First-principles data

orthorhombic Al2In3P2As3 (#44), +3% shear strain between [100] and [001]
functional: LAK
calculated direct gap Eg,dir: 1.580 eV

hexagonal BiSeCl (#186), on the lattice of BiSeBr
functional: DD-RSH-CAM
calculated direct gap Eg,dir: 2.489 eV

tetragonal Cs2SF4Cl2 (#87)
functional: evGW0@r2SCAN
calculated direct gap Eg,dir: 5.004 eV

tetragonal ordered Sc0.625Al0.375N (#99)
functional: DD-RSH-CAM
calculated direct gap Eg,dir: 1.603 eV

CaTiIrIn (F-43m)
functional: HSE06
calculated direct gap Eg,dir: 1.944 eV

triclinic Sc2CdSeTe3 (#1)
functional: HSE06
calculated direct gap Eg,dir: 2.544 eV
hole eff. mass (directional harmonic avg.): 1.478 mₑ

Hg2Zn3Se4Te (R3m), -0.5% biaxial strain in the (0001) plane
functional: HSE06
calculated direct gap Eg,dir: 0.637 eV
E_strain: 0.419 meV/atom
mean in-plane stress (negative in compression): -0.500 GPa

Sr4SnTe5 (I4/mmm)
functional: sX-LDA
calculated direct gap Eg,dir: 1.091 eV

HfSi5C6 (R3), -3% biaxial strain in the (0001) plane
functional: GW (G₀W₀@PBE)
calculated direct gap Eg,dir: 2.848 eV

monoclinic ZnCd2PbSe4 (#6), -1.2% biaxial strain in the (001) plane
functional: HSE06
calculated direct gap Eg,dir: 2.018 eV
E_strain: 1.314 meV/atom
mean in-plane stress (negative in compression): -0.619 GPa

orthorhombic Au2Na4PAs (#38)
functional: HISS
calculated direct gap Eg,dir: 0.961 eV
hole eff. mass (directional harmonic avg.): 0.461 mₑ
shear modulus (VRH average): 15.77 GPa
E_Hill: 40.92 GPa
isotropic Poisson ratio (VRH): 0.297
aggregate compressional wave velocity VP: 3.149 km/s

tetragonal Sn2Pb3SeTe4 (#107), at 1.5 GPa
functional: HSE06
calculated direct gap Eg,dir: 0.336 eV

tetragonal Al4P2AsSb (#115)
functional: optB88-vdW
calculated direct gap Eg,dir: 1.056 eV

zinc blende InN, at 2.5 GPa
functional: HSE06
calculated direct gap Eg,dir: 0.603 eV
experiment: InN (zincblende, F-43m) at ambient pressure: band gap = 0.61 eV (direct)

cubic CuAt (#216)
functional: LAK
calculated direct gap Eg,dir: 0.272 eV

rhombohedral Al2In2P3Sb (#160), +2% biaxial strain in the (11-20) plane
functional: GW (G₀W₀@r2SCAN)
calculated direct gap Eg,dir: 0.977 eV